β-NiMn; PBEsol; total magnetic moment per atom 2.14 Bohr magnetons per atom
NaTiWO4 in P3m1, no. 156; r2SCAN+D3(BJ); total magnetic moment per atom 0.10 Bohr magnetons per atom
Fe3Sn in P63/mmc, no. 194, (0001)-oriented surface, film 4.3 angstroms in thickness; r2SCAN; total magnetic moment per atom 2.05 Bohr magnetons per atom
NiAs-type CrTe in P63/mmc, (10-10) surface, 7.2 Å film; PBE; total magnetic moment per atom 1.99 Bohr magnetons per atom
NiFe in C2/m, (100) surface, 8.2 Å film; PBE; total magnetic moment per atom 1.69 Bohr magnetons per atom
CoCuAl in F-43m, (110) surface, 7.7 Å film; WC; total magnetic moment per atom 0.47 Bohr magnetons per atom
Co2PtNi in Cmmm, no. 65; r2SCAN; total magnetic moment per atom 1.23 Bohr magnetons per atom
FeCo2NiB2 in Fmm2; BLYP; total magnetic moment per atom 0.67 Bohr magnetons per atom